First-principles data

Formula, System, Method, Remark, Ru 3d5/2 BE shift from the substrate signal [eV]
clean RuAl(110) surface, "surface Ru atom (bonded to 6 Al and 4 Ru, and to C and Si of the adsorbate; 0.2 Å above the adsorbate-free surface's top heavy atom) beside reacted SiMe3Cl (split into C2H6Si (on Ru), CH3 (on Ru) and Cl (on Al and Ru)), at a coverage of 1.00/nm²", RPBE ΔSCF on r²SCAN+rVV10 geometries, "its lab check passed, but had no case like this; other products may be lower", 0.43